r²SCAN predicts that the (110) surface of Ni5Si2 (space group Cccm) (10.0 Å film) has a work function of 4.81 eV.
r2SCAN+rVV10 gives Ga substituting for Si in BaSiP2O8 (space group C2/m) (1 in 4) (remark: doubtful: it includes the strain energy of another functional's geometry) a ΔE_sub of 4.74 eV.
PBEsol+SOC predicts that substitutional Sb on the S site (site 2 of 2) in Sn2S3Se (space group C2) (1 in 18) has a total spin magnetic moment of the cell of 0.995 Bohr magnetons, a maximum atom-resolved spin moment of 0.302 Bohr magnetons and a largest single-atom μ_orb (magnitude) of 0.008 Bohr magnetons.
HSE predicts that PtNa2Te2 (space group Cmc21) has a ΔE_f of -0.85 eV/atom.
r²SCAN predicts that Si substituting for Sb in PdNiSb (space group F-43m) (1 in 8) has a DOS near E_F (about ±0.4 eV) of 0.635 states/eV per atom.
HSE gives Mo3NbC4 (space group Fmm2) a DOS near E_F (about ±0.4 eV) of 0.308 states/eV per atom.
GGA-PBEsol predicts that AlIn3Sc4N8 (space group R3m) has a computed largest gap near E_F of 1.017 eV and a computed electronic gap between occupied and empty levels of 1.017 eV.
DFT-LDA predicts that the (100) surface of Ag4TeO5 (space group I4/m) (12.4 Å film) has a DOS near E_F (about ±0.2 eV) of 0.552 states/eV per atom.
CAM-B3LYP gives TlBa2KI6 (space group R3) a computed largest gap near E_F of 7.573 eV and a computed electronic gap between occupied and empty levels of 7.573 eV.
PET-OMat-S (machine-learned potential) gives Cu2Li14O9 (space group P-3) a bulk modulus B of 83 GPa.
GGA-PBEsol predicts that Al6CuRu3 (space group Amm2) has a DOS near E_F (about ±0.2 eV) of 0.351 states/eV per atom, an isotropic shear modulus μ (Hill approximation) of 84.33 GPa, a Hill Young's modulus E_H of 217.4 GPa, a Voigt-Reuss-Hill Poisson ratio ν_VRH of 0.289, a polycrystalline longitudinal sound velocity of 6.611 km/s and an isotropic aggregate V_S of 3.602 km/s.
GGA-PBEsol predicts that Zn8CdSe9 (space group Cm) (close pair) has an E_int of the pair (< 0 for attraction) of 0.072 eV.